Computed values

- O vacancy near the interface of amorphous HfO$_{2}$ on monolayer WSe$_{2}$, layer: amorphous HfO$_{2}$, distance from interface 1: 2.5 Å, bonded atoms: 3 Hf: HSE06+D3(BJ) (remark: one site in one model; shallow levels aren't counted; the defect moves or rebonds away from this site; a lower structure may be missing) stable net charge for a Fermi energy anywhere between the band edges of the WSe$_{2}$ monolayer 2 e